Calculated properties

Formula	Symmetry	Functional	Result
Hf1 In2 Nb1	No. 123	r2SCAN meta-GGA	bandgap calculated with spin–orbit coupling (SOC) 0.00 eV
Fe1 Rb3 S3	No. 14	r2SCAN+rVV10	E(VB) − E(VB−1) in the spin channel of the valence-band maximum 0.00 eV
Au1 Br6 Cs1	No. 2	r2SCAN+rVV10	average volume per atom 33.8 Å³ per atom
F6 Li1 Sc1 Sn1	No. 149	HSE06 hybrid DFT	theoretical lowest direct bandgap 5.84 eV; bandgap calculated with spin–orbit coupling (SOC) 5.62 eV; theoretical minimum direct band gap with spin-orbit coupling 5.78 eV
Ni1 Ru1 Ti2	No. 123	r2SCAN meta-GGA	number of electrons in occupied 3d states per Ti atom 2.8; barycentre of the filled part of the Ti 3d band referenced to the Fermi energy -2.52 eV; number of electrons in occupied 3d states per Ni atom 8.8; barycentre of the filled part of the Ni 3d band referenced to the Fermi energy -2.71 eV; number of electrons in occupied 4d states per Ru atom 7.4; barycentre of the filled part of the Ru 4d band referenced to the Fermi energy -3.19 eV
P4 Sr3 Ta1	No. 62	r2SCAN+rVV10	number of electrons in occupied 5d states per Ta atom 4.0; barycentre of the filled part of the Ta 5d band referenced to the Fermi energy -3.00 eV; number of electrons in occupied 3p states per P atom 4.2; barycentre of the filled part of the P 3p band referenced to the Fermi energy -2.77 eV
Ag3 Br7 Re1	No. 8	r2SCAN+rVV10	Re–Br nearest-neighbor distance 2.44 Å; Ag–Br nearest-neighbor distance 2.60 Å
Be1 Br2 H2	No. 15	r2SCAN+rVV10	smallest hydrogen–hydrogen separation d_min 0.74 Å; Be–Br nearest-neighbor distance 2.21 Å
Ca2 Ge1 O6 Ti1	No. 123	r2SCAN meta-GGA	ΔE(VB1–VB2) 0.00 eV
Al1 Pt1 Rh1	No. 62	r2SCAN meta-GGA	elastic stiffness constant C44 95.1 GPa; elastic stiffness constant C55 76.0 GPa; elastic stiffness constant C66 102 GPa
C2H8NBr	No. 11	r2SCAN+rVV10	ΔE(VB1–VB2) 0.00 eV
Ni1 Sb3 Zr5	No. 193	r2SCAN meta-GGA	average Zr Bader charge 1.21 e; average Ni Bader charge -1.35 e; average Sb Bader charge -1.56 e
Al5 S12 Y3	No. 230	r2SCAN meta-GGA	bulk modulus K 84 GPa
BaPd2As2	P4/nmm	r2SCAN meta-GGA	real part of the relative permittivity at 633 nm -5.1; Im(ε) at 633 nm 7.4
Ge2 Lu1 Tc4	No. 65	r2SCAN meta-GGA	Ge NQCC (absolute value) 15.8 MHz; Ge NQR frequency ν_NQR (highest line) 2.62 MHz
NdPd2Si2	I4/mmm	r2SCAN meta-GGA	average Nd Bader charge 1.62 e; average Pd Bader charge -0.79 e; average Si Bader charge -0.02 e
Bi1 La1 Rh1	No. 62	r2SCAN meta-GGA	Fermi-level density of states 0.89 per eV per atom
HfPd8Ga2	C2/m	r2SCAN meta-GGA	Ga NQCC (absolute value) 18.3 MHz; Ga NQR frequency ν_NQR (highest line) 9.86 MHz
Br2 Cs2 K2 O1	No. 139	r2SCAN+rVV10	number of electrons in occupied 5p states per Cs atom 5.9; occupied Cs 5p band center relative to the valence band maximum -9.17 eV; number of electrons in occupied 3p states per K atom 6.0; occupied K 3p band center relative to the valence band maximum -13.69 eV; number of electrons in occupied 2p states per O atom 5.4; occupied O 2p band center relative to the valence band maximum -0.34 eV
Cl6 Mg1 Na1 Ti1	No. 15	r2SCAN+U	Mg NQCC (absolute value) 1.15 MHz; Mg NQR frequency ν_NQR (highest line) 0.345 MHz; Ti-site V_zz 8.97 ×10²¹ V/m²; titanium electric field gradient (EFG) asymmetry parameter 0.10; Ti NQCC (absolute value) 53.6 MHz; Ti NQR frequency ν_NQR (highest line) 11.5 MHz
Pd1 Pt4 Sr1	No. 187	r2SCAN meta-GGA	bulk modulus K 167 GPa
B2 Co5 Ga1 Nb2	No. 127	r2SCAN meta-GGA	Nb 4d partial density of states at the Fermi level per eV per Nb atom 0.90; Co 3d partial density of states at the Fermi level per eV per Co atom 0.56; Ga 4s partial density of states at the Fermi level per eV per Ga atom 0.024; Ga 4p partial density of states at the Fermi level per eV per Ga atom 0.11; B 2p partial density of states at the Fermi level per eV per B atom 0.21
Cs2NaAsO4	P21/m	r2SCAN meta-GGA	elastic stiffness constant C46 -1.6 GPa
Cu1 Pb3 Zr5	No. 193	r2SCAN meta-GGA	bulk modulus K 110 GPa
Cu1 O7 Ra1 Te2	No. 40	r2SCAN meta-GGA	average volume per atom 14.5 Å³ per atom
C5H7NO3	Fdd2	r2SCAN+rVV10	theoretical lowest direct bandgap 4.03 eV
Cu1 Ir2 Rh1	No. 12	r2SCAN meta-GGA	elastic stiffness constant C44 174 GPa; elastic stiffness constant C55 127 GPa; elastic stiffness constant C66 124 GPa; elastic stiffness constant C15 3.4 GPa; elastic stiffness constant C25 20.3 GPa; elastic stiffness constant C35 -49.4 GPa
Cl6 Fr2 Pu1	No. 164	r2SCAN+U	average volume per atom 34.3 Å³ per atom
LiBe2AlSe4	I-42m	r2SCAN meta-GGA	theoretical band gap E_g 3.26 eV
Cu7 In5 Zr1	No. 44	r2SCAN meta-GGA	Zr 4d partial density of states at the Fermi level per eV per Zr atom 1.07; Cu 3d partial density of states at the Fermi level per eV per Cu atom 0.087; In 5s partial density of states at the Fermi level per eV per In atom 0.047; In 5p partial density of states at the Fermi level per eV per In atom 0.27
Ca4 Cu1 Pt1	No. 15	r2SCAN meta-GGA	Ca–Pt nearest-neighbor distance 2.92 Å; Ca–Cu nearest-neighbor distance 3.00 Å
A-site-ordered BaNdMn2O6	-	r2SCAN+U	number of electrons in occupied 2p states per O atom 5.1; barycentre of the filled part of the O 2p band referenced to the Fermi energy -3.35 eV